Computed values

Crystal, Symmetry, Case, Theory, Result
NiPb₃Y₅, "P6₃/mcm, hexagonal", "neutral antisite Pb on the Y sublattice (8-fold site), 36-atom cell", SG4, DOS near EF (about ±0.4 eV) 0.701 states/eV per atom
La3Y12Sc, P4/mmm, -, HSE06, DOS near EF (about ±0.4 eV) 1.395 states/eV per atom
Zr4In2AlGa, P4/mmm, -, r2SCAN, DOS near EF (about ±0.4 eV) 0.566 states/eV per atom; mixing enthalpy with respect to P4/mmm Zr₂InAl and P4/mmm Zr₂InGa 3.524 meV per atom
BNi₂Pt, "Cmcm, orthorhombic", "neutral interstitial O, 24-atom cell", PBEsol, DOS near EF (about ±0.4 eV) 0.677 states/eV per atom
Au₂GaPdSc₄, "R3̄m, rhombohedral", "neutral antisite Sc on the Pd sublattice, 32-atom cell", r2SCAN+SOC, DOS near EF (about ±0.4 eV) 0.797 states/eV per atom
rocksalt InN, -, "Co replacing In, 1 in 16", PBEsol, DOS near EF (about ±0.4 eV) 0.179 states/eV per atom
Ag₁₂AlSn₃, "P4/mmm, tetragonal", "Au replacing Ag (site 1 of 5), 4.17% Au", PBEsol, DOS near EF (about ±0.4 eV) 0.294 states/eV per atom
Ca₃La₅Se₈, "R3̄m, rhombohedral", -, HSE06, DOS near EF (about ±0.4 eV) 0.359 states/eV per atom